First-principles data

HSE06+D3(BJ) gives TiHf₂Te₉ (space group #2) (remark: doubtful: it includes the strain energy of another functional's geometry) an enthalpy of mixing ΔH_mix from the P21/m end members HfTe₃ and TiTe₃ of 6.187 meV per atom.